Calculated properties

According to r2SCAN, the (010) orthorhombic K2NaAlP2 surface (Ibam) has a surface energy of 0.2 J/m².

At the r²SCAN+rVV10 level, the (0001) surface of SbCl5 (P63/mmc) shows a surface energy of 0.1 J/m².

According to r2SCAN, the (10-11) α-germanium nitride surface (remark: may be polar) has a surface energy of 2.2 J/m².

At the r2SCAN level, the (104) surface of Fe4Al3Si (P4/mmm) shows a surface energy of 1.7 J/m².

According to r²SCAN+rVV10, the (0001) rhombohedral Bi2SnTe4 surface (R-3m) has a surface energy of 0.1 J/m².

According to r2SCAN, the (010) orthorhombic Hf3ZnO surface (Cmcm) has a surface energy of 1.6 J/m².

According to r²SCAN+rVV10, the (10-11) hexagonal Hf5Sn3 surface (P6_3/mcm) has a surface energy of 2.0 J/m².

At the r2SCAN level, the (110) surface of Nb11W5 (Pm-3m) shows a surface energy of 2.6 J/m².